Simulation summary

Calculations on a Co3Mn2Si(0001) slab [P6_3/mmc, No. 194] with r2SCAN yield a surface energy per unit area of 2.12 J m-2.
Calculations on a Ti3Sc2Si4(120) slab [Pnma, No. 62] with r2SCAN yield a surface energy per unit area of 1.88 J m-2.
Calculations on a C2Te2F6(10-1) slab [P2_1/c, No. 14] with r2SCAN+D4 yield a surface energy per unit area of 0.09 J m-2.
Calculations on a Mg2Si2As3P(11-1) slab [C2, No. 5] with r2SCAN yield a surface energy per unit area of 0.77 J m-2.
With r2SCAN+U, we obtain for a MoY3O6(0001) slab [R-3, No. 148] a surface energy per unit area of 1.41 J m-2.
With r2SCAN, we obtain for the (10-1) surface of TiV5 [P-1] a surface energy per unit area of 2.44 J m-2.
Calculations on the (100) surface of Pm4Si3 [I-43d] with r2SCAN yield a surface energy per unit area of 1.18 J m-2.
Calculations on a CoMnSi2(201) slab [P2_1, No. 4] (NSP calculation) with PBEsol yield a surface energy per unit area of 2.57 J m-2.
With r2SCAN, we obtain for an InHf6N(3-2-12) slab [R-3, No. 148] a surface energy per unit area of 1.79 J m-2.
With r2SCAN, we obtain for a Ti5Ga2N3(01-12) slab [R-3m, No. 166] a surface energy per unit area of 1.71 J m-2.
Calculations on an IrNi4(101) slab [I4/m, No. 87] with r2SCAN yield a surface energy per unit area of 2.50 J m-2.
With PBEsol, we obtain for an AlNb4C2(10-10) slab [P6_3/mmc, No. 194] a surface energy per unit area of 2.65 J m-2.
With r2SCAN, we obtain for a NiGdSi2(110) slab [Cmcm, No. 63] a surface energy per unit area of 1.54 J m-2.
Calculations on a pyrite-type palladium diarsenide(210) slab with r2SCAN+rVV10 yield a surface energy per unit area of 1.35 J m-2.
With r2SCAN, we obtain for a SnPdZr(100) slab [F-43m, No. 216] a surface energy per unit area of 1.69 J m-2.
With r2SCAN, we obtain for a NiCoY(013) slab [Imma, No. 74] a surface energy per unit area of 1.57 J m-2.